Compound & System & Theory & Remark & Bader charge of the attacked B [e] & Bader charge of the leaving C [e] \\
\hline
amorphous SiBCN (hydrogen content 8 at.%, cell composition Si$_{28}$B$_{24}$N$_{54}$C$_{8}$H$_{10}$) & reaction B-C + CH3OH → B-OCH3 + H-C of one molecule with one B-C bond, at one 1.64 Å bond picked for a low transition state, with the attacked B bonded to 1 N and 2 C, and the leaving C to 2 B and 2 Si at angles of 91°, 117° and 121° to the bond, before the molecule comes & r²SCAN+rVV10 & the glass is a bond-switching model & 1.93 & -2.56 \\